formula; system; method; remark; thermodynamic charge-state transition energy (-1/-2) from the valence band top of Si₀.₂₅Ge₀.₇₅ [eV]
Ge dangling bond (backed by two Ge and one Si) with added OH near the interface of SiO2 on relaxed Si0.25Ge0.75(001); 0.5 Å from interface 2 on the Si₀.₂₅Ge₀.₇₅ side; HSE06; "one site in one model; a metastable level; a lower structure may be missing; the passivant doesn't stay bonded at the defect; the defect moves or rebonds away from this site; its rebonding leaves an atom further out short of a bond; its depth differs with its charge; this method missed its lab check"; 0.71